Calculated properties

Task: estimate the r2SCAN+rVV10 result for POCl$_{2}$F in Cmc2$_{1}$, orthorhombic.
Answer: density 2.08 g/cm³ and cohesive energy per atom 3.70 eV per atom

Q: What does DFT (r2SCAN) give for Pb$_{2}$Bi in Immm, orthorhombic?
A: The density is 10.96 g/cm³, the decomposition energy (negative if stable) is 65 meV per atom, the cohesive energy per atom is 2.57 eV per atom and the total DOS at the Fermi energy is 0.56 per eV per atom.

Task: estimate the DFT (r2SCAN) result for zinc-blende ZnS in F-43m.
Answer: density 4.13 g/cm³, decomposition energy (negative if stable) -599 meV per atom and cohesive energy per atom 3.19 eV per atom
As measured, it has a density of 4.09 g/cm³ (β, 300 K) and a cohesive energy of 609 kJ/mol (zinc blende).